Calculated properties

TiCo2Pt (P42/mmc), Zr substituting for Ti, 1 in 8; PET-OMat-S (machine-learned potential); ΔE_sub: 0.21 eV
rhombohedral BaLaTe2 (R3m), Ca substituting for Ba (Ca_Ba), 1 in 7; r²SCAN (remark: doubtful: it includes the strain energy of another functional's geometry); ΔE_sub: 0.76 eV
Sc3ZnAl2 (P4/mmm), Li substituting for Zn, 1 in 4; PBEsol; ΔE_sub: 0.83 eV
monoclinic In4Ga3Sb7 (Cm), Ge substituting for In (Ge_In) (site 1 of 4), 1 in 12; PBEsol (remark: doubtful); ΔE_sub: 0.58 eV
In2Ga4Te5Se, I substituting for Te (site 3 of 5) in a sheet, 1 in 15; LDA (remark: doubtful: it includes the strain energy of another functional's geometry); ΔE_sub: 0.20 eV
hexagonal Mg4Zn3 (P6/mmm), In substituting for Mg (In_Mg) (14-fold site), 1 in 24; PBEsol; ΔE_sub: 0.14 eV
triclinic Mo4S4Se3Te (P1), P substituting for S (P_S) (site 1 of 4), 1 in 8; optPBE-vdW; ΔE_sub: 1.48 eV
trigonal AgCu3Al6 (P3m1), Zn substituting for Cu (Zn_Cu) (site 1 of 3), 1 in 12; r²SCAN; ΔE_sub: 1.10 eV
monoclinic Ag2CdSiS2Se2 (C2), Zn substituting for Ag (Zn_Ag), 1 in 8; PBEsol; ΔE_sub: 0.11 eV
NpH2 (Fm-3m), La substituting for Np, 1 in 8; LDA (remark: not the ground state); ΔE_sub: -1.81 eV
tetragonal CaY2Cu (P4/mmm), Au substituting for Cu (Au_Cu), 1 in 8; HSE06; ΔE_sub: -1.37 eV
triclinic CoAgCu5 (P1), Pd substituting for Cu (Pd_Cu) (next to 1 Ag, 1 Co and 10 Cu), 1 in 20; HSE06 (remark: doubtful: it includes the strain energy of another functional's geometry); ΔE_sub: -0.68 eV
Ta5NbAs3P3 (P3m1), B substituting for P (site 1 of 3), 1 in 9; r²SCAN; ΔE_sub: 2.56 eV
rhombohedral In3Se4 (R-3m), Mo substituting for In (Mo_In) (6-fold site), 1 in 12; r²SCAN (remark: doubtful: it includes the strain energy of another functional's geometry); ΔE_sub: 1.20 eV
BaPd5 (P6/mmm), Ag substituting for Pd (6-fold site), 1 in 30; PBEsol; ΔE_sub: 0.04 eV
monoclinic RuIr3 (C2/m), In substituting for Ir (In_Ir) (site 3 of 3), 1 in 24; HSE06; ΔE_sub: 0.42 eV